Simulation summary

Calculations on the reaction WCl5(g) + 5/6 B2H6(g) → W(s) + 5/3 BCl3(g) + 5/2 H2(g) with RPBE//rev-vdW-DF2 (remark: this method missed its lab check, putting depositions too far uphill) yield an electronic energy change of the reaction, ΔE of -1.41 eV, a Gibbs free energy of reaction at 200 °C and 1 bar partial pressure of each gas of -2.94 eV, a Gibbs free energy of reaction at 300 °C and 1 bar partial pressure of each gas of -3.19 eV and a Gibbs free energy of reaction at 400 °C and 1 bar partial pressure of each gas of -3.45 eV.
Calculations on B on Ge's site next to Si on Ge's site in diamond-cubic Ge (space group Fd-3m) (at the measured lattice, charge -1, C3v symmetry, local vibrational mode: the highest of 4, mainly a stretch of Si-B) with r2SCAN yield a fraction of the mode's kinetic energy localized on the defect's B atom of 0.82, a fraction of the mode's kinetic energy localized on the defect's Si atom of 0.16 and an angle of the mode eigenvector to a ⟨111⟩ axis at the defect's boron atom of 0 °.
Calculations on a Hf atom (in C8H25HfN4; bonded to 4 N, and to O of the surface) of reacted Hf(NMe2)4 (turned into C8H25HfN4 (with H from the slab, on O)) on (100) surface of Si0.5Ge0.5 with each dimer capped by OH at silicon and H at germanium, the groups alternating sides along the row (coverage 0.82 × 10¹⁴ cm⁻²) with r²SCAN+rVV10 (remark: one random arrangement of the alloy; other products may be lower) yield a length of the shortest hafnium–nitrogen bond of 2.04 Å, a largest bonded Hf–N distance of 2.49 Å, a Hf–O bond length to the surface of 1.98 Å and a vertical offset Δz from the highest non-H atom of the pre-adsorption surface of 1.9 Å.
With r²SCAN+rVV10, we obtain for the band of the Si-O stretch of O bonded to Ru and Si (one mode per cell) at the reacting site before the step O-Ru(C5H5)(CO)2* + H2O → O-Ru(OH)(CO)2* + CpH (earlier: RuCpEt(CO)2 binds at O-H and loses Et as C2H6) on α-cristobalite SiO2(101) surface with 4.9 single silanol groups per nm² (lateral cell size 1.6 nm²) (remark: not checked against measurements) an out-of-plane IR intensity per cell of 250 km/mol.